First-principles data

| compound | symmetry | case | functional | remark | result |
|---|---|---|---|---|---|
| Sc₈Se₃Te | I4mm, no. 107 | - | r²SCAN | - | formation energy from the elements -1.09 eV per atom |
| CoGe₂Ir₃ | P-6m2, no. 187 | at 4 GPa | PBEsol | - | density of states within about 0.2 eV of the Fermi energy 0.602 states/eV per atom |
| CsRbAgBi | Ama2 | - | PBEsol | - | bulk modulus B 14 GPa |
| TlCdSbBr6 | P312 | - | PET-OMAD-S (machine-learned potential) | - | elastic stiffness coefficient c44 6.62 GPa; polycrystalline Poisson's ratio ν (Hill average) 0.356; vL (polycrystal) 2.183 km s⁻¹; aggregate shear-wave velocity VS 1.032 km s⁻¹; Debye temperature from elastic constants 105.9 K |
| CN₂TiZr₂ | P3m1, no. 156 | sheared by +3.6% between the [0001] and [1-100] axes | TPSS | - | computed VBM–CBM gap 0.00 eV |
| Ni₆PdW | P4/mmm, no. 123 | - | PBEsol | - | lowest optical phonon frequency at Γ (imaginary shown as negative) 120.0 cm-1 |
| C₈H₇ClO₂Ru | P-1, no. 2 | - | HSE06+D3 | - | computed lowest direct bandgap 4.107 eV |
| D019 Co₃Mo | - | ε_[1-100] = -2%, uniaxial | r²SCAN | - | net spin moment 0.38 Bohr magnetons per atom |
| ZrTaSnS6 | Cm | +1% biaxial strain in the (001) plane | HSE06+D3(BJ) | - | computed VBM–CBM gap 0.00 eV |
| La6Co2Mn | P-31m | - | HSE06 | doubtful | density of states within about 0.2 eV of the Fermi energy 0.714 states/eV per atom |
| InGa3S4 | R3m | at 4 GPa | MS0 | - | me* 0.51 m0 |
| A15 Nb3Sn | Pm-3n | - | r²SCAN | - | density of states within about 0.2 eV of the Fermi energy 1.423 states/eV per atom |
| C₂Cl₄N₃P | Cmcm, no. 63 | (010) in-plane biaxial strain of +0.75% | HISS | - | computed lowest direct bandgap 5.492 eV |
| PbSi6CGe6 | Cm | +1% biaxial strain in the (001) plane | r²SCAN | - | unit-cell parameter a 16.97 Å; unit-cell edge length b 3.882 Å; unit cell dimension c 9.512 Å; mass density 4.722 g cm⁻³; mean distance to the closest neighbouring atom 2.297 Å; smallest first-neighbour distance of silicon 1.939 Å |
| MgZnO2 | C2/m | +3% biaxial strain in the (001) plane | rigid-ion Morse (force field) | - | volume per atom 9.7 Å³/atom |
| NbZrSTe3 | P3m1 | - | rVV10 | - | bulk modulus B 34 GPa |
| HfZr2Pt4Bi4 | Fmm2 | - | CAM-B3LYP | - | computed VBM–CBM gap 2.70 eV |
| AgScZn₆ | Amm2, no. 38 | - | SG4 | doubtful: it includes the strain energy of another functional's geometry | formation energy from the elements -0.13 eV per atom |
| GaHfMn | I4mm, no. 107 | - | RPA@PBEsol | doubtful: it includes the strain energy of another functional's geometry | formation energy from the elements -0.25 eV per atom |
| Mo₃Ta₄ | C2/m, no. 12 | (001) in-plane biaxial strain of -0.5% | r²SCAN | - | largest Mo–ligand distance in the first coordination shell 2.823 Å; out-of-plane strain normal to (001) 0.487 % |
| C₂Cd₂HfV₃ | P3m1, no. 156 | - | PBEsol | doubtful: the average over energy may be far from the value at the Fermi level itself, and can even change the other way | density of states within about 0.2 eV of the Fermi energy 0.669 states/eV per atom |
| BiSbTi₂ | R-3m, no. 166 | - | SOGGA | - | volume per atom 21.7 Å³/atom |
| AlMo₈NiTi₂ | P-1, no. 2 | - | EAM (force field) | - | volume per atom 15.7 Å³/atom |
| Sb4SeS | P-3m1 | - | rVV10 | - | volume per atom 29.0 Å³/atom |